Br8NaSc3 (space group Cmc2_1) by r2SCAN+rVV10 → main component Vzz of the EFG tensor at Na 0.30 ×10²¹ V/m², ηQ(Na) 0.79, magnitude of CQ(Na) 0.743 MHz, position of the highest-frequency peak in the sodium NQR spectrum 0.408 MHz
LaPPt3 (space group P4mm) by DFT-r2SCAN → main component Vzz of the EFG tensor at La 0.45 ×10²¹ V/m², ηQ(La) 0.00, magnitude of CQ(La) 2.23 MHz, position of the highest-frequency peak in the lanthanum NQR spectrum 0.479 MHz, main component Vzz of the EFG tensor at P -0.18 ×10²¹ V/m², ηQ(P) 0.00
Bi2NaRb2Sc (space group Ibam) by r2SCAN+rVV10 → main component Vzz of the EFG tensor at Rb -0.91 ×10²¹ V/m², ηQ(Rb) 0.81, magnitude of CQ(Rb) 2.95 MHz, position of the highest-frequency peak in the rubidium NQR spectrum 1.63 MHz, main component Vzz of the EFG tensor at Na -0.76 ×10²¹ V/m², ηQ(Na) 0.86
AuRh2Si4 (space group R-3m) by DFT-r2SCAN → main component Vzz of the EFG tensor at Rh -2.79 ×10²¹ V/m², ηQ(Rh) 0.00
CsH3KLi (space group P2_1/m) by DFT-r2SCAN → main component Vzz of the EFG tensor at Cs -8.61 ×10²¹ V/m², ηQ(Cs) 0.22, magnitude of CQ(Cs) 0.714 MHz, position of the highest-frequency peak in the cesium NQR spectrum 0.152 MHz, main component Vzz of the EFG tensor at K 1.19 ×10²¹ V/m², ηQ(K) 0.80
AgF6IrSr (space group P-31c) by DFT-r2SCAN → main component Vzz of the EFG tensor at F 15.0 ×10²¹ V/m², ηQ(F) 0.22
Ac2Sc2Ge2C (space group I4/mmm) by DFT-r2SCAN → main component Vzz of the EFG tensor at Ge 1.25 ×10²¹ V/m², ηQ(Ge) 0.00, magnitude of CQ(Ge) 5.92 MHz, position of the highest-frequency peak in the germanium NQR spectrum 0.986 MHz, main component Vzz of the EFG tensor at C 0.61 ×10²¹ V/m², ηQ(C) 0.00
SrMg4Pd2 (space group P42/mnm) by DFT-r2SCAN → main component Vzz of the EFG tensor at Sr 2.27 ×10²¹ V/m², ηQ(Sr) 0.02, magnitude of CQ(Sr) 16.8 MHz, position of the highest-frequency peak in the strontium NQR spectrum 2.79 MHz, main component Vzz of the EFG tensor at Mg 1.37 ×10²¹ V/m², ηQ(Mg) 0.45